Computed values

Within DFT-r2SCAN, CaMn2C2 in I4/mmm is found to have a mean interband ε2 from 800 to 2500 nm of 17.